Computed values

* BN (F-43m), interstitial Ru: DD-RSH-CAM nearest-neighbor Ru-B distance (charge state +2) 1.90 Å, nearest-neighbor Ru-B distance (charge state +1) 1.93 Å, nearest-neighbor Ru-B distance (charge state 0) 1.93 Å, nearest-neighbor Ru-N distance (charge state -1) 1.78 Å, nearest-neighbor Ru-N distance (charge state -2) 1.78 Å